Simulation summary

We ran PBE+D4 on BiSeCl (space group Pnma) (remark: doubtful: it includes the strain energy of another functional's geometry) and found that its energy of formation is -0.70 eV per atom. When a neutral V_N center (site 2 of 4) in SiGe2N4 (space group P21/m, No. 11) (28-site supercell) is calculated with GGA-PBEsol, the mean outward shift of the defect site's first shell of neighbours is -0.111 Å and the largest shift of a host atom is 0.355 Å. We ran PBE+D2 on KNaCu2Mo2N4 (space group P-42m) (remark: doubtful: it includes the strain energy of another functional's geometry) and found that its energy of mixing from KCuMoN2 and NaCuMoN2 in the P-4m2 structure is 23.78 meV/atom. When ordered Ta0.5Nb0.5P(11-20) surface (space group P-6m2, No. 187) (6.6 Å thick layer) is calculated with GGA-PBE, the density of states within about 0.2 eV of the Fermi level is 0.571 states/eV per atom. When Hg2Mg5ZnS4Se4 (space group P1) is calculated with PET-OMat-S+D3(BJ) (machine-learned potential), the volume is 24.4 Å³ per atom. When a (11-20) film of ordered Hf0.5Zr0.5 (thickness of about 10 Å, with substitution of the outermost Hf by Ga) is calculated with GGA-PBEsol, the density of states within about 0.2 eV of the Fermi level is 1.273 states/eV per atom. When cubic SrSi2(001) surface (8.2 Å thick layer) is calculated with GGA-PBEsol, the work function is 3.56 eV. We ran HSE on a (10-10) film of TaN (about 8 Å thick, with W for the outermost Ta) (remark: doubtful: this k-mesh is coarse for a metal) and found that its work function is 4.59 eV.